At the r²SCAN+rVV10 level, TaCs3O4 in Pmmn shows a hole self-trapping energy of 0.45 eV and a self-trapped hole level depth of 1.21 eV. At the DFT (r2SCAN) level, In2Si2O7 in C2/m shows a hole self-trapping energy of 0.91 eV and a self-trapped hole level depth of 2.25 eV. At the DFT (r2SCAN) level, K3Cs9B24O40Br4 in R3m shows a hole self-trapping energy of 0.60 eV and a self-trapped hole level depth of 2.70 eV. According to DFT (r2SCAN), double perovskite TaAlCa2O6 has a hole self-trapping energy of 0.60 eV and a self-trapped hole level depth of 1.72 eV. At the DFT (r2SCAN) level, Sr5O4Te in Cmcm shows a hole self-trapping energy of 0.58 eV and a self-trapped hole level depth of 1.51 eV. According to DFT (r2SCAN), Na2HfO3 (sodium hafnate) in C2/m has a hole self-trapping energy of 0.91 eV and a self-trapped hole level depth of 2.47 eV. According to DFT (r2SCAN), RaSc2O4 in P21 has a hole self-trapping energy of 0.73 eV and a self-trapped hole level depth of 1.82 eV. According to r²SCAN+rVV10, Be4BCl3F8 in Amm2 has a hole self-trapping energy of 0.56 eV and a self-trapped hole level depth of 1.79 eV. According to r²SCAN+rVV10, In2LiRbF6 in R3m has a hole self-trapping energy of 1.42 eV and a self-trapped hole level depth of 3.05 eV. According to DFT (r2SCAN), Na3Ge5SbO14 in P321 has a hole self-trapping energy of 1.29 eV and a self-trapped hole level depth of 2.69 eV. At the DFT (r2SCAN) level, Na3MoO4(OH) in Pnma shows a hole self-trapping energy of 1.14 eV, a self-trapped hole level depth of 2.53 eV and an O-centered hole polaron level depth of 2.53 eV. According to DFT (r2SCAN), ordered Mg0.25Zn0.75O in Cmcm (remark: no self-trapped carrier was found) has a hole self-trapping energy of 0.00 eV. At the DFT (r2SCAN) level, GaO (gallium monoxide) in Pbca (remark: no self-trapped carrier was found) shows a hole self-trapping energy of 0.00 eV. At the DFT (r2SCAN) level, CdY4AgNa3F18 in P3 shows a hole self-trapping energy of 1.73 eV and a self-trapped hole level depth of 3.53 eV. At the DFT (r2SCAN) level, Ta2InCs3F14 in P21/m shows a hole self-trapping energy of 2.05 eV and a self-trapped hole level depth of 3.93 eV. According to r²SCAN+rVV10, TiGeF6 in P1 has a hole self-trapping energy of 1.55 eV and a self-trapped hole level depth of 3.25 eV.